Computed values

Q: What does MACE-MPA-0 (machine-learned potential) give for NiNbSi (space group I4/mmm, tetragonal)?
A: The bulk modulus B0 is 208 GPa.

Q: What does DFT (PBEsol) give for CuGaGe (space group P4/nmm)?
A: The bulk modulus B0 is 91 GPa.

Task: estimate the DFT (PBEsol) result for Sc₂LaS₃ (space group P-3m1, trigonal).
Answer: bulk modulus B0 100 GPa

Task: estimate the DFT (PBEsol) result for Rb3RhF6 (space group R-3).
Answer: bulk modulus B0 33 GPa